DFT results

| Compound | Symmetry | Functional | Result |
|---|---|---|---|
| Zr2Zn2GaAl | P-6m2 | DFT-r2SCAN | mean interband ε2 from 800 to 2500 nm 20 |
| Zn2CuTl3F9 | No. 12 | r2SCAN+U | quadrupole coupling size (Zn) 5.23 MHz; highest NQR line (Zn) 1.57 MHz |